Formula & Symmetry & Case & Functional & Result \\
\hline
Mo2N & R-3m & - & M11-L & average DOS within approximately ±0.2 eV of the Fermi level 0.528 states/eV per atom; average vF 3.517 10⁵ m/s \\
intermetallic Pd3Al & I4/mmm, tetragonal & - & MS-PBEl & average DOS within approximately ±0.2 eV of the Fermi level 0.519 states/eV per atom; average vF 4.777 10⁵ m/s \\
Rb2PdCuF6 (rubidium palladium copper fluoride) & Fm-3m, cubic & - & BLYP & average DOS within approximately ±0.2 eV of the Fermi level 0.377 states/eV per atom; maximum site-projected spin moment 0.000 μB \\
intermetallic FeCu2Sn4 & I4/mmm, tetragonal & - & PBEsol & average DOS within approximately ±0.2 eV of the Fermi level 0.458 states/eV per atom \\
ordered Ti0.25Hf0.75 & P4/mmm, tetragonal & - & r²SCAN & average DOS within approximately ±0.2 eV of the Fermi level 1.722 states/eV per atom; average vF 2.973 10⁵ m/s; directionally averaged bare plasma frequency 5.534 eV; Drude plasma frequency for light polarized in the basal plane 5.029 eV; bare c-axis plasma frequency ωp,c 6.426 eV; product of resistivity and electron mean free path, averaged over directions 6.510 10⁻¹⁶ Ω m² \\
Hf2C & P42/mnm & - & PBEsol & average DOS within approximately ±0.2 eV of the Fermi level 0.585 states/eV per atom; directionally averaged bare plasma frequency 4.086 eV; Drude plasma frequency for light polarized in the basal plane 3.773 eV; bare c-axis plasma frequency ωp,c 4.650 eV; product of resistivity and electron mean free path, averaged over directions 13.03 10⁻¹⁶ Ω m²; basal-plane ρλ 14.91 10⁻¹⁶ Ω m² \\
PdSnS2 (palladium tin sulfide) & R-3m, rhombohedral & - & HSE06 & average DOS within approximately ±0.2 eV of the Fermi level 0.424 states/eV per atom; average vF 6.482 10⁵ m/s \\
Ti3C2N & P-3m1, trigonal & ε_[1-100] = +2.4%, uniaxial & PBEsol & average DOS within approximately ±0.2 eV of the Fermi level 0.239 states/eV per atom; energy difference ΔE with respect to the unstrained lattice 8.336 meV per atom; uniaxial stress σ (positive in tension) 11.35 GPa \\
Ta2Nb3Mn & R-3m & - & SOGGA & average DOS within approximately ±0.2 eV of the Fermi level 0.542 states/eV per atom \\
intermetallic HfZrIn & P4/nmm, tetragonal & biaxially strained by -1.2% in the (110) plane & BEEF-vdW & average DOS within approximately ±0.2 eV of the Fermi level 0.896 states/eV per atom; energy difference ΔE with respect to the unstrained lattice 4.786 meV per atom; average in-plane stress (tensile positive) -2.775 GPa \\
intermetallic TaPd2Cu & I4/mmm, tetragonal & - & HSE06 & average DOS within approximately ±0.2 eV of the Fermi level 0.390 states/eV per atom; average vF 2.816 10⁵ m/s \\
intermetallic Mg2LaCu2 & I4/mmm, tetragonal & - & vdW-DF-cx & average DOS within approximately ±0.2 eV of the Fermi level 0.667 states/eV per atom \\
ordered YIn0.5Al0.5 & Amm2, orthorhombic & - & r2SCAN+rVV10 & average DOS within approximately ±0.2 eV of the Fermi level 0.816 states/eV per atom \\
ScGeSe3 & Cmc21 & +0.5% biaxial strain in the (010) plane & LDA & average DOS within approximately ±0.2 eV of the Fermi level 0.285 states/eV per atom \\
intermetallic SrZrAu2Zn2 & P-3m1, trigonal & - & LDA & average DOS within approximately ±0.2 eV of the Fermi level 0.620 states/eV per atom \\
CaZnAsN & P4/nmm & on the lattice of CaNiAsN & HSE03 & average DOS within approximately ±0.2 eV of the Fermi level 0.144 states/eV per atom \\